With r²SCAN shifted to the HSE06 gap, we obtain for Na2HfTe3O12 in R-3m a direct absorption onset at α = 1 μm⁻¹ of 4.24 eV, a computed absorption threshold measured from the band-gap energy of 0.76 eV, a direct absorption onset at α = 10 μm⁻¹ of 4.74 eV, a 589 nm absorption coefficient due to k-conserving transitions of 0.00 per μm and a limiting efficiency of a 0.5-micrometre-thick solar cell based on the direct absorption spectrum of 0.0 %.
With r²SCAN+rVV10 shifted to the HSE06 gap, we obtain for C3H5NO in P21/c a direct absorption onset at α = 1 μm⁻¹ of 5.31 eV, a computed absorption threshold measured from the band-gap energy of 0.08 eV, a direct absorption onset at α = 10 μm⁻¹ of 5.49 eV, a 589 nm absorption coefficient due to k-conserving transitions of 0.00 per μm and a limiting efficiency of a 0.5-micrometre-thick solar cell based on the direct absorption spectrum of 0.0 %.
With r²SCAN shifted to the HSE06 gap, we obtain for Sr2SnO4 in Pbam a direct absorption onset at α = 1 μm⁻¹ of 4.27 eV, a computed absorption threshold measured from the band-gap energy of 0.13 eV, a direct absorption onset at α = 10 μm⁻¹ of 5.22 eV, a 589 nm absorption coefficient due to k-conserving transitions of 0.00 per μm and a limiting efficiency of a 0.5-micrometre-thick solar cell based on the direct absorption spectrum of 0.0 %.
With r²SCAN+U shifted to the HSE06 gap, we obtain for Tl2MoF5 (thallium molybdenum fluoride) in C2/c a direct absorption onset at α = 1 μm⁻¹ of 3.46 eV, a computed absorption threshold measured from the band-gap energy of 0.50 eV, a direct absorption onset at α = 10 μm⁻¹ of 4.99 eV, a 589 nm absorption coefficient due to k-conserving transitions of 0.00 per μm and a limiting efficiency of a 0.5-micrometre-thick solar cell based on the direct absorption spectrum of 1.8 %.
With r²SCAN shifted to the HSE06 gap, we obtain for Cs3PdH5 in P4/mbm a direct absorption onset at α = 1 μm⁻¹ of 4.06 eV, a computed absorption threshold measured from the band-gap energy of 0.89 eV, a direct absorption onset at α = 10 μm⁻¹ of 4.22 eV, a 589 nm absorption coefficient due to k-conserving transitions of 0.00 per μm and a limiting efficiency of a 0.5-micrometre-thick solar cell based on the direct absorption spectrum of 0.5 %.
With r²SCAN+U+rVV10 shifted to the HSE06 gap, we obtain for RbCoVCl6 (rubidium cobalt vanadium chloride) in C2 a direct absorption onset at α = 1 μm⁻¹ of 3.22 eV, a computed absorption threshold measured from the band-gap energy of 0.27 eV, a direct absorption onset at α = 10 μm⁻¹ of 5.56 eV, a 589 nm absorption coefficient due to k-conserving transitions of 0.00 per μm and a limiting efficiency of a 0.5-micrometre-thick solar cell based on the direct absorption spectrum of 1.4 %.
Calculations on KCuInCl6 (potassium copper indium chloride) in C2 with r²SCAN+rVV10 shifted to the HSE06 gap yield a direct absorption onset at α = 1 μm⁻¹ of 3.09 eV, a computed absorption threshold measured from the band-gap energy of 0.16 eV, a direct absorption onset at α = 10 μm⁻¹ of 3.98 eV, a 589 nm absorption coefficient due to k-conserving transitions of 0.00 per μm and a limiting efficiency of a 0.5-micrometre-thick solar cell based on the direct absorption spectrum of 1.4 %.
Calculations on C5H10F2N2 in C2/c with r²SCAN+rVV10 shifted to the HSE06 gap yield a direct absorption onset at α = 1 μm⁻¹ of 6.97 eV, a computed absorption threshold measured from the band-gap energy of 0.17 eV, a direct absorption onset at α = 10 μm⁻¹ of 7.77 eV, a 589 nm absorption coefficient due to k-conserving transitions of 0.00 per μm and a limiting efficiency of a 0.5-micrometre-thick solar cell based on the direct absorption spectrum of 0.0 %.
With r²SCAN+rVV10 shifted to the HSE06 gap, we obtain for Cr2(NH3)6(NH2)3I3 in P63/mmc a direct absorption onset at α = 1 μm⁻¹ of 4.91 eV, a computed absorption threshold measured from the band-gap energy of 0.14 eV, a direct absorption onset at α = 10 μm⁻¹ of 5.33 eV, a 589 nm absorption coefficient due to k-conserving transitions of 0.00 per μm and a limiting efficiency of a 0.5-micrometre-thick solar cell based on the direct absorption spectrum of 0.0 %.
With r²SCAN shifted to the HSE06 gap, we obtain for K3Tb2YO6 in C2/m (remark: 4f levels left out) a direct absorption onset at α = 1 μm⁻¹ of 5.72 eV, a computed absorption threshold measured from the band-gap energy of 0.20 eV, a direct absorption onset at α = 10 μm⁻¹ of 5.86 eV, a 589 nm absorption coefficient due to k-conserving transitions of 0.00 per μm and a limiting efficiency of a 0.5-micrometre-thick solar cell based on the direct absorption spectrum of 0.0 %.
With r²SCAN+rVV10 shifted to the HSE06 gap, we obtain for C12H23Al2NO in P-1 a direct absorption onset at α = 1 μm⁻¹ of 5.05 eV, a computed absorption threshold measured from the band-gap energy of 0.01 eV, a direct absorption onset at α = 10 μm⁻¹ of 5.09 eV, a 589 nm absorption coefficient due to k-conserving transitions of 0.00 per μm and a limiting efficiency of a 0.5-micrometre-thick solar cell based on the direct absorption spectrum of 0.0 %.
With r²SCAN shifted to the HSE06 gap + SOC, we obtain for Na4OsH6 (sodium osmium hydride) in R-3c a direct absorption onset at α = 1 μm⁻¹ of 3.46 eV, a computed absorption threshold measured from the band-gap energy of 0.41 eV, a direct absorption onset at α = 10 μm⁻¹ of 4.13 eV, a 589 nm absorption coefficient due to k-conserving transitions of 0.00 per μm and a limiting efficiency of a 0.5-micrometre-thick solar cell based on the direct absorption spectrum of 1.6 %.